First-principles data

Be4 Fe1 Si1 in F4̄3m / PBEsol (remark: doubtful) / mean electronic relative permittivity: 25.46 / long-wavelength refractive index (mean over directions): 5.046